Computed values

Within HSE12s, the (100) face of tetragonal TaWN (P4/nmm) (t<sub>film</sub> = 9.2 Å) (remark: doubtful: it includes the strain energy of another functional's geometry) is found to have a surface energy of 3.81 J/m2.
Within MS-B86bl, a neutral sulfur-on-germanium antisite (S<sub>Ge</sub>) (site 3 of 5) in monoclinic SnGe<sub>5</sub>SSe<sub>5</sub> (Pm) (simulation box of 24 atoms) is found to have a calculated gap between filled and empty levels of 0.000 eV.
Within SevenNet-l3i5 (machine-learned potential), orthorhombic V<sub>4</sub>Cr<sub>3</sub>Ru (Pmmm) is found to have a shear modulus (Hill average) of 60.07 GPa, a Young's modulus (Hill average) of 166.0 GPa, a Poisson's ratio (Hill average) of 0.382, a longitudinal speed of sound in a polycrystal of 6.479 km/s, a transverse speed of sound in a polycrystal of 2.831 km/s and an elastic Debye temperature of 407.3 K.
Within PET-OMat-S (machine-learned potential), SnPb5S3TeSe2 (Cm) is found to have a formation energy of -0.49 eV/atom.
Within r2SCAN+D3(BJ)-ATM, a neutral vacant aluminum site (Va<sub>Al</sub>) in hexagonal In<sub>2</sub>AlN<sub>3</sub> (P6<sub>3</sub>mc) (48-atom cell, μ<sub>i</sub> = μ<sub>i</sub>(pure element)) is found to have a formation energy of 8.19 eV.
Within r2SCAN+rVV10, the (10-10) face of rhombohedral IrRh<sub>2</sub>CoAl<sub>4</sub> (R-3m) (t<sub>film</sub> = 4.8 Å) is found to have a magnetic moment of 0.18 μB/atom.
The (11-20) surface of Al4PAsSb2 (P3m1) (10.3 Å film) was studied in HISS, where its calculated smallest direct gap equals 2.029 eV.
A neutral Pd-on-Rh antisite (site 2 of 2) in Rh4PdAl5 (P4/mmm) (40-atom cell) was studied in r2SCAN, where its density of states within about 0.4 eV of the Fermi level equals 0.316 states/eV per atom.